- ferroelectric orthorhombic HfO₂, complex of a strontium atom occupying a hafnium lattice site and a tantalum atom occupying a hafnium lattice site: HSE06 (remark: some electrons of Sr_Hf–Ta_Hf(-4) may be the host's own) total magnetization for charge state q = -4 1 Bohr magnetons
- diamond cubic Si [Fd-3m], interstitial O next to interstitial O: HSE06 total magnetization for charge state q = 0 0 Bohr magnetons